formula, case, method, remark, initial-state Ga 1s core-level binding energy shift relative to the Ga average in the defect-free film [eV], "ΔEB(Ga 1s, initial state) with respect to the same site in the defect-free cell [eV]"
amorphous Ga-Zn oxide (Ga:Zn = 2:1), "Ga atom (bonded to 4 O and 1 H; to 5 O without the defect; 1.83 Å from the defect) at an O vacancy holding one H (charge +1; as H on metal; the missing O was bonded to 3 Ga; nearest metals Ga at 1.8 Å, Ga at 1.9 Å, Ga at 2.9 Å, Ga at 3.5 Å and Zn at 3.5 Å)", r2SCAN, "not checked against measurements; a learned potential made the glass; without the cell's charged background, about 0.2 eV higher per unit of positive charge; with the core hole its sign may differ", 0.39, 0.57
"In-Ga-Zn oxide (amorphous, 1:3:6 metal atomic ratio)", "Ga atom (bonded to 4 O; 3.15 Å from the defect) at an O vacancy with one H 3.7 Å away (charge -1; as H on metal; the missing O was bonded to 1 Ga and 3 Zn; the metals nearest to the vacant site are Ga at 1.3 Å, Ga at 1.7 Å, Zn at 2.3 Å, Zn at 3.3 Å and Zn at 3.4 Å)", r2SCAN, "not checked against measurements; a learned potential made the glass; metals trap two of the electrons, and in HSE06 such forms are almost never as stable as charge +1; without the cell's charged background, about 0.2 eV higher per unit of positive charge; with the core hole its sign may differ", 0.59, 0.17
amorphous Ga-Zn-O with Ga:Zn = 1:5, "Ga atom (bonded to 4 O; 3.85 Å from the defect) at an O vacancy holding one H (charge +1; as H on metal; the missing O was bonded to 1 Ga and 3 Zn; nearest metals Ga at 1.8 Å, Zn at 2.1 Å, Zn at 2.6 Å, Zn at 2.8 Å and Ga at 3.2 Å)", r2SCAN, "not checked against measurements; a learned potential made the glass; without the cell's charged background, about 0.2 eV higher per unit of positive charge; with the core hole its sign may differ", 0.32, 0.01
amorphous In-Ga oxide (In:Ga = 1:5), "Ga atom (bonded to 5 O; 2.95 Å from the defect) at an O vacancy with two H 3.9 and 4.1 Å away (charge 0; as two H on metals; the missing O was bonded to 3 Ga; the metals nearest to the vacant site are Ga at 2.1 Å, Ga at 2.1 Å, Ga at 2.8 Å, Ga at 2.9 Å and Ga at 2.9 Å)", r2SCAN, not checked against measurements; a learned potential made the glass; includes a lasting rearrangement of the glass; with the core hole its sign may differ, -0.09, -0.12
Ga₂O₃ with an amorphous structure, "Ga atom (bonded to 5 O; to 4 O without the defect; 3.20 Å from the defect) at an O vacancy (charge +2; the missing O was bonded to 3 Ga; nearest metals Ga at 1.9 Å, Ga at 2.4 Å, Ga at 2.7 Å, Ga at 3.0 Å and Ga at 3.2 Å)", r2SCAN, "not checked against measurements; a learned potential made the glass; without the cell's charged background, about 0.2 eV higher per unit of positive charge; with the core hole its sign may differ", 0.51, 0.45
"In-Ga-Zn oxide (amorphous, 2:3:1 metal atomic ratio)", "Ga atom (bonded to 4 O; 3.75 Å from the defect) at interstitial H (charge -1; as H on metal; nearest metals In at 1.7 Å, In at 3.0 Å, Ga at 3.1 Å, Ga at 3.3 Å and Ga at 3.6 Å)", r2SCAN, "not checked against measurements; a learned potential made the glass; usually not the lowest form at this charge; without the cell's charged background, about 0.2 eV higher per unit of positive charge; with the core hole its sign may differ", 0.47, 0.03
amorphous Ga-Zn-O with Ga:Zn = 1:2, "Ga atom (bonded to 4 O; 2.70 Å from the defect) at interstitial H (charge -1; as H on metal; nearest metals Zn at 1.7 Å, Ga at 1.7 Å, Ga at 2.7 Å, Zn at 2.8 Å and Zn at 3.1 Å)", r2SCAN, "not checked against measurements; a learned potential made the glass; usually not the lowest form at this charge; without the cell's charged background, about 0.2 eV higher per unit of positive charge; with the core hole its sign may differ", 0.20, -0.08
amorphous In-Ga-O with In:Ga = 1:2, "Ga atom (bonded to 4 O; 3.18 Å from the defect) at an O vacancy (charge +2; the missing O was bonded to 1 In and 2 Ga; nearest metals Ga at 1.8 Å, In at 2.1 Å, Ga at 2.6 Å, Ga at 3.2 Å and In at 3.3 Å)", r2SCAN, "not checked against measurements; a learned potential made the glass; includes a lasting rearrangement of the glass; without the cell's charged background, about 0.2 eV higher per unit of positive charge; with the core hole its sign may differ", -0.18, 0.03
amorphous In-Ga oxide (In:Ga = 1:1), "Ga atom (bonded to 4 O; 3.89 Å from the defect) at interstitial H (charge -1; as a hydroxyl; nearest metals Ga at 2.4 Å, In at 2.7 Å, In at 2.8 Å, Ga at 3.0 Å and Ga at 3.1 Å)", r2SCAN, "not checked against measurements; a learned potential made the glass; it may ionize in a larger cell; metals trap two of the electrons, and in HSE06 such forms are almost never as stable as charge +1; without the cell's charged background, about 0.2 eV higher per unit of positive charge; with the core hole its sign may differ", 0.36, 0.06
"InGaZnO₄ (amorphous, quench rate = 270 K/ps)", "Ga atom (bonded to 4 O; 2.97 Å from the defect) at interstitial H (charge -1; as a hydroxyl; nearest metals Zn at 2.3 Å, Zn at 2.4 Å, In at 3.0 Å, Ga at 3.0 Å and In at 3.0 Å)", r2SCAN, "not checked against measurements; a learned potential made the glass; metals trap two of the electrons, and in HSE06 such forms are almost never as stable as charge +1; without the cell's charged background, about 0.2 eV higher per unit of positive charge; with the core hole its sign may differ", -0.39, -0.11
"In-Ga-Zn oxide (amorphous, 1:1:2 metal atomic ratio)", "Ga atom (bonded to 4 O; 3.48 Å from the defect) at interstitial H (charge -1; as H on metal; nearest metals Zn at 1.6 Å, Ga at 1.7 Å, Ga at 3.5 Å, In at 3.5 Å and In at 3.6 Å)", r2SCAN, "not checked against measurements; a learned potential made the glass; usually not the lowest form at this charge; without the cell's charged background, about 0.2 eV higher per unit of positive charge; with the core hole its sign may differ", -0.22, -0.25
amorphous In-Ga-O with In:Ga = 2:1, "Ga atom (bonded to 4 O; 3.53 Å from the defect) at an O vacancy (charge 0; the missing O was bonded to 1 In and 2 Ga; nearest metals Ga at 1.5 Å, In at 2.1 Å, Ga at 2.1 Å, In at 3.0 Å and In at 3.5 Å)", r2SCAN, not checked against measurements; a learned potential made the glass; with the core hole its sign may differ, 0.38, 0.12